## Fe2Pd3Ni, (100)-oriented film, ~12 Å thick ({112} of the parent tetragonal lattice), outermost Fe replaced by Ru
BLYP results
DOS near E_F (about ±0.2 eV): 1.016 states/eV per atom
spin polarisation near the Fermi level: -56.28 %
largest on-site spin moment: 3.039 μB